Simulation summary

r2SCAN gives 119Sn Mössbauer spectroscopy of Sr3CrSn2O9 in C2/m an isomer shift (IS) at the Sn site relative to CaSnO3 or SnO2 of -0.03 mm/s, a Sn Mössbauer ΔEQ of 0.23 mm/s, an EFG tensor eigenvalue Vzz for Sn of -2.72 ×10²¹ V/m² and a tin electric field gradient (EFG) asymmetry parameter of 0.25.

r2SCAN gives 119Sn Mössbauer spectroscopy of Y2AgSn in P21/m an isomer shift (IS) at the Sn site relative to CaSnO3 or SnO2 of 1.77 mm/s, a Sn Mössbauer ΔEQ of 0.10 mm/s, an EFG tensor eigenvalue Vzz for Sn of -1.15 ×10²¹ V/m² and a tin electric field gradient (EFG) asymmetry parameter of 0.42.

r2SCAN predicts that 119Sn Mössbauer spectroscopy of Ni3Au2Sn2 in R-3m has an isomer shift (IS) at the Sn site relative to CaSnO3 or SnO2 of 1.61 mm/s, a Sn Mössbauer ΔEQ of -1.12 mm/s, an EFG tensor eigenvalue Vzz for Sn of 13.5 ×10²¹ V/m² and a tin electric field gradient (EFG) asymmetry parameter of 0.00.

r2SCAN gives 119Sn Mössbauer spectroscopy of MgNi3Sn2 in P6/mmm an isomer shift (IS) at the Sn site relative to CaSnO3 or SnO2 of 1.59 mm/s, a Sn Mössbauer ΔEQ of 1.81 mm/s, an EFG tensor eigenvalue Vzz for Sn of -21.9 ×10²¹ V/m² and a tin electric field gradient (EFG) asymmetry parameter of 0.00.

r2SCAN+rVV10 gives the 119Sn Mössbauer spectrum of RbCrSnS4 in Pm an isomer shift (IS) at the Sn site relative to CaSnO3 or SnO2 of 1.16 mm/s, a Sn Mössbauer ΔEQ of 0.19 mm/s, an EFG tensor eigenvalue Vzz for Sn of -2.26 ×10²¹ V/m² and a tin electric field gradient (EFG) asymmetry parameter of 0.39.

r2SCAN predicts that 119Sn Mössbauer spectroscopy of Ba3Pd4Sn2 in C2/m has an isomer shift (IS) at the Sn site relative to CaSnO3 or SnO2 of 1.76 mm/s, a Sn Mössbauer ΔEQ of -0.35 mm/s, an EFG tensor eigenvalue Vzz for Sn of 4.27 ×10²¹ V/m² and a tin electric field gradient (EFG) asymmetry parameter of 0.12.

r2SCAN predicts that the 119Sn Mössbauer spectrum of Sc4MgSnC2 in P-6m2 has an isomer shift (IS) at the Sn site relative to CaSnO3 or SnO2 of 2.22 mm/s, a Sn Mössbauer ΔEQ of 3.04 mm/s, an EFG tensor eigenvalue Vzz for Sn of -36.7 ×10²¹ V/m² and a tin electric field gradient (EFG) asymmetry parameter of 0.00.

r2SCAN gives 119Sn Mössbauer spectroscopy of Pd3Pt3Sn2 in Pmmm an isomer shift (IS) at the Sn site relative to CaSnO3 or SnO2 of 1.57 mm/s, a Sn Mössbauer ΔEQ of -0.03 mm/s, an EFG tensor eigenvalue Vzz for Sn of 0.34 ×10²¹ V/m² and a tin electric field gradient (EFG) asymmetry parameter of 0.03.

r2SCAN predicts that the 119Sn Mössbauer spectrum of BaIn3Sn in Cmcm has an isomer shift (IS) at the Sn site relative to CaSnO3 or SnO2 of 2.04 mm/s, a Sn Mössbauer ΔEQ of -0.20 mm/s, an EFG tensor eigenvalue Vzz for Sn of 2.27 ×10²¹ V/m² and a tin electric field gradient (EFG) asymmetry parameter of 0.59.

r2SCAN gives 119Sn Mössbauer spectroscopy of Y6In5Sn in Immm an isomer shift (IS) at the Sn site relative to CaSnO3 or SnO2 of 2.00 mm/s, a Sn Mössbauer ΔEQ of -0.28 mm/s, an EFG tensor eigenvalue Vzz for Sn of 3.21 ×10²¹ V/m² and a tin electric field gradient (EFG) asymmetry parameter of 0.52.

r2SCAN+rVV10 gives 119Sn Mössbauer spectroscopy of SnSbTe2 in P4/mmm an isomer shift (IS) at the Sn site relative to CaSnO3 or SnO2 of 3.40 mm/s, a Sn Mössbauer ΔEQ of -0.03 mm/s, an EFG tensor eigenvalue Vzz for Sn of 0.41 ×10²¹ V/m² and a tin electric field gradient (EFG) asymmetry parameter of 0.00.

r2SCAN predicts that 119Sn Mössbauer spectroscopy of Ti3Ni12Sn in P4/mmm has an isomer shift (IS) at the Sn site relative to CaSnO3 or SnO2 of 1.39 mm/s, a Sn Mössbauer ΔEQ of -0.22 mm/s, an EFG tensor eigenvalue Vzz for Sn of 2.64 ×10²¹ V/m² and a tin electric field gradient (EFG) asymmetry parameter of 0.00.

r2SCAN+rVV10 gives 119Sn Mössbauer spectroscopy of Y5Sn2Bi2 in Cmce an isomer shift (IS) at the Sn site relative to CaSnO3 or SnO2 of 1.78 mm/s, a Sn Mössbauer ΔEQ of -0.81 mm/s, an EFG tensor eigenvalue Vzz for Sn of 9.71 ×10²¹ V/m² and a tin electric field gradient (EFG) asymmetry parameter of 0.06.

r2SCAN predicts that 119Sn Mössbauer spectroscopy of Ag2CuSn in F-43m has an isomer shift (IS) at the Sn site relative to CaSnO3 or SnO2 of 1.97 mm/s and a Sn Mössbauer ΔEQ of 0.00 mm/s.

r2SCAN predicts that the 119Sn Mössbauer spectrum of Co2Fe3Sn(PO4)6 in P1 has an isomer shift (IS) at the Sn site relative to CaSnO3 or SnO2 of -0.24 mm/s, a Sn Mössbauer ΔEQ of -0.14 mm/s, an EFG tensor eigenvalue Vzz for Sn of 1.56 ×10²¹ V/m² and a tin electric field gradient (EFG) asymmetry parameter of 0.62.

r2SCAN gives the 119Sn Mössbauer spectrum of SrAg2SnSi in I4mm an isomer shift (IS) at the Sn site relative to CaSnO3 or SnO2 of 1.91 mm/s, a Sn Mössbauer ΔEQ of -0.11 mm/s, an EFG tensor eigenvalue Vzz for Sn of 1.27 ×10²¹ V/m² and a tin electric field gradient (EFG) asymmetry parameter of 0.00.

r2SCAN gives the 119Sn Mössbauer spectrum of Na2AuSn3 in P63/mmc an isomer shift (IS) at the Sn site relative to CaSnO3 or SnO2 of 2.12 mm/s, a Sn Mössbauer ΔEQ of 0.82 mm/s, an EFG tensor eigenvalue Vzz for Sn of -9.95 ×10²¹ V/m² and a tin electric field gradient (EFG) asymmetry parameter of 0.02.

r2SCAN+rVV10 predicts that the 119Sn Mössbauer spectrum of CsPuSnTe3 in P21/m has an isomer shift (IS) at the Sn site relative to CaSnO3 or SnO2 of 2.87 mm/s, a Sn Mössbauer ΔEQ of 0.82 mm/s, an EFG tensor eigenvalue Vzz for Sn of -9.58 ×10²¹ V/m² and a tin electric field gradient (EFG) asymmetry parameter of 0.41.

r2SCAN predicts that 119Sn Mössbauer spectroscopy of BaSn2F11 in Cmmm has an isomer shift (IS) at the Sn site relative to CaSnO3 or SnO2 of -0.25 mm/s, a Sn Mössbauer ΔEQ of -1.65 mm/s, an EFG tensor eigenvalue Vzz for Sn of 19.9 ×10²¹ V/m² and a tin electric field gradient (EFG) asymmetry parameter of 0.04.

r2SCAN+rVV10 gives 119Sn Mössbauer spectroscopy of In2GaSnSe6 in C2/c an isomer shift (IS) at the Sn site relative to CaSnO3 or SnO2 of 2.95 mm/s, a Sn Mössbauer ΔEQ of 0.33 mm/s, an EFG tensor eigenvalue Vzz for Sn of -3.84 ×10²¹ V/m² and a tin electric field gradient (EFG) asymmetry parameter of 0.44.

r2SCAN predicts that the 119Sn Mössbauer spectrum of Cr4SnSe8 in F-43m has an isomer shift (IS) at the Sn site relative to CaSnO3 or SnO2 of 1.88 mm/s and a Sn Mössbauer ΔEQ of 0.00 mm/s.

r2SCAN predicts that 119Sn Mössbauer spectroscopy of Ag2BeSnS4 in I-4 has an isomer shift (IS) at the Sn site relative to CaSnO3 or SnO2 of 1.43 mm/s, a Sn Mössbauer ΔEQ of 0.11 mm/s, an EFG tensor eigenvalue Vzz for Sn of -1.33 ×10²¹ V/m² and a tin electric field gradient (EFG) asymmetry parameter of 0.00.

r2SCAN predicts that the 119Sn Mössbauer spectrum of Y3Rh9Sn3Ge2 in P-62m has an isomer shift (IS) at the Sn site relative to CaSnO3 or SnO2 of 1.43 mm/s, a Sn Mössbauer ΔEQ of -0.24 mm/s, an EFG tensor eigenvalue Vzz for Sn of 2.82 ×10²¹ V/m² and a tin electric field gradient (EFG) asymmetry parameter of 0.35.

r2SCAN predicts that the 119Sn Mössbauer spectrum of Zr6IrSn in Pm-3 has an isomer shift (IS) at the Sn site relative to CaSnO3 or SnO2 of 1.56 mm/s and a Sn Mössbauer ΔEQ of 0.00 mm/s.

r2SCAN gives the 119Sn Mössbauer spectrum of Ba2Sn in Pnma an isomer shift (IS) at the Sn site relative to CaSnO3 or SnO2 of 1.92 mm/s, a Sn Mössbauer ΔEQ of -0.14 mm/s, an EFG tensor eigenvalue Vzz for Sn of 1.58 ×10²¹ V/m² and a tin electric field gradient (EFG) asymmetry parameter of 0.47.

r2SCAN predicts that 119Sn Mössbauer spectroscopy of SrIrPdGaSn in P4/nmm has an isomer shift (IS) at the Sn site relative to CaSnO3 or SnO2 of 1.75 mm/s, a Sn Mössbauer ΔEQ of 0.40 mm/s, an EFG tensor eigenvalue Vzz for Sn of -4.78 ×10²¹ V/m² and a tin electric field gradient (EFG) asymmetry parameter of 0.00.

r2SCAN+rVV10 gives 119Sn Mössbauer spectroscopy of Ca2SnTe4 in Pnma an isomer shift (IS) at the Sn site relative to CaSnO3 or SnO2 of 1.77 mm/s, a Sn Mössbauer ΔEQ of 0.11 mm/s, an EFG tensor eigenvalue Vzz for Sn of -1.36 ×10²¹ V/m² and a tin electric field gradient (EFG) asymmetry parameter of 0.19.

r2SCAN+rVV10 predicts that 119Sn Mössbauer spectroscopy of SnGe5Te7 in Cmc21 has an isomer shift (IS) at the Sn site relative to CaSnO3 or SnO2 of 3.12 mm/s, a Sn Mössbauer ΔEQ of -0.65 mm/s, an EFG tensor eigenvalue Vzz for Sn of 7.50 ×10²¹ V/m² and a tin electric field gradient (EFG) asymmetry parameter of 0.55.

r2SCAN gives 119Sn Mössbauer spectroscopy of Mg2CuSn in P21/m an isomer shift (IS) at the Sn site relative to CaSnO3 or SnO2 of 1.97 mm/s, a Sn Mössbauer ΔEQ of -0.99 mm/s, an EFG tensor eigenvalue Vzz for Sn of 11.5 ×10²¹ V/m² and a tin electric field gradient (EFG) asymmetry parameter of 0.51.

r2SCAN predicts that 119Sn Mössbauer spectroscopy of Sc2ZnSn2 in P4/mbm has an isomer shift (IS) at the Sn site relative to CaSnO3 or SnO2 of 1.86 mm/s, a Sn Mössbauer ΔEQ of 1.43 mm/s, an EFG tensor eigenvalue Vzz for Sn of -16.9 ×10²¹ V/m² and a tin electric field gradient (EFG) asymmetry parameter of 0.33.

r2SCAN+rVV10 gives 119Sn Mössbauer spectroscopy of BaAg2SnSe4 in I222 an isomer shift (IS) at the Sn site relative to CaSnO3 or SnO2 of 1.59 mm/s, a Sn Mössbauer ΔEQ of 0.08 mm/s, an EFG tensor eigenvalue Vzz for Sn of -0.85 ×10²¹ V/m² and a tin electric field gradient (EFG) asymmetry parameter of 0.83.

r2SCAN predicts that 119Sn Mössbauer spectroscopy of LaAu2Sn2 in I4/mmm has an isomer shift (IS) at the Sn site relative to CaSnO3 or SnO2 of 2.08 mm/s, a Sn Mössbauer ΔEQ of 1.18 mm/s, an EFG tensor eigenvalue Vzz for Sn of -14.2 ×10²¹ V/m² and a tin electric field gradient (EFG) asymmetry parameter of 0.00.